GFN1-xTB (tight binding) run on Sn4PbGeSi2 (I-4, #82) finished: bulk modulus = 61 GPa